Calculated properties

- hexagonal niobium disilicide(0001) slab, terminated by NbSi2 over NbSi2: DFT (r2SCAN) work function 4.0 eV; vs experiment: NbSi2 (P6222): work function 4.18 eV (298 K)
- orthorhombic ScSe5(021) slab (Cmcm), terminated by Se over Se, Sc, Se and Se: r2SCAN+rVV10 work function 5.2 eV
- tetragonal MgP2(100) slab (P43212), terminated by P over P and Mg: DFT (r2SCAN) work function 4.4 eV
- CaCu5-type lanthanum pentanickel(10-10) slab, terminated by Ni over 2 Ni: DFT (r2SCAN) work function 4.9 eV; vs experiment: LaNi5 (phase not stated): work function 3.47 eV (1200 to 1450 K, thermionic, at maximum emission current, thermionic emission)
- monoclinic Ta12NbO33(001) slab (C2), terminated by O over Ta: DFT (r2SCAN) work function 6.3 eV
- MnFe4B2P (I4/mcm), (110) surface, ending in 2 Fe over Mn2P2: DFT (r2SCAN) work function 4.3 eV
- triclinic TiV15O24(1-11) slab (P1), terminated by 8 O over TiV7: DFT (r2SCAN) work function 3.8 eV
- tetragonal Ru3Si(100) slab (P4/mmm), terminated by Si (out of RuSi) over 2 Ru: DFT (r2SCAN) work function 4.6 eV
- o-triiron boride(110) slab, terminated by FeB over 2 Fe: DFT (r2SCAN) work function 4.6 eV
- tetragonal URhGa5(001) slab (P4/mmm), terminated by UGa over 2 Ga: DFT (r2SCAN) work function 3.2 eV
- orthorhombic Zr3SiC(001) slab (Cmcm), terminated by Zr over C: DFT (r2SCAN) work function 3.4 eV
- hexagonal Y3PdPt2In3(10-10) slab (P-62m), terminated by a half-occupied layer of YPdIn over In: DFT (r2SCAN) work function 3.8 eV
- SrMgPt (Pnma), (101) surface, ending in SrPt over Sr: DFT (r2SCAN) work function 2.6 eV
- CoBe5 (F-43m), (100) surface, ending in 2 Be over Co: DFT (r2SCAN) work function 4.7 eV
- DyCr4Al8 (I4/mmm), (110) surface, ending in 2 Cr over 2 Al: DFT (r2SCAN) work function 4.1 eV
- Zr4O (R-3), (0001) surface, ending in 3 Zr over O, 3 Zr and O: DFT (r2SCAN) work function 4.3 eV